First-principles data

r2SCAN+U run on Fe₂TcO₅ in P3̄c1 finished: energy of formation = -1.70 eV per atom